| Compound | System | Method | Remark | Result |
|---|---|---|---|---|
| a-GaZnO (Ga:Zn = 5:1) | Ga atom (neighbours O at 1.86, 1.92, 1.92, 2.04 and 2.13 Å; nearest metal Zn at 3.02 Å; 4.85 Å from the defect) at an O vacancy (charge +1; the missing O was bonded to 3 Ga; nearest metals Ga at 1.6 Å, Ga at 2.7 Å, Ga at 2.8 Å, Ga at 3.1 Å and Ga at 3.4 Å) | LAK on r2SCAN geometries | a learned potential made the glass; this form is never the stable one in HSE06 | s-channel spin population in the atom's projector augmented-wave sphere 0.003 electrons; on-site p spin magnetisation within the PAW radius 0.002 electrons; on-site d spin population (PAW sphere) 0.001 electrons |
| SiH3(NEt2) adsorbed on Ir(111), with a quarter layer of O in fcc hollows (2×2) | molecularly adsorbed at 0.98 per nm² | r2SCAN+rVV10 | at best metastable, as a reacted form is lower in r2SCAN+rVV10 | slab deformation energy 0.05 eV; E(adsorbate in adsorbed geometry) − E(relaxed free adsorbate) 0.47 eV; interaction energy of the deformed adsorbate and surface -1.75 eV; nonlocal correlation contribution to the adsorption energy (dispersion) -0.66 eV |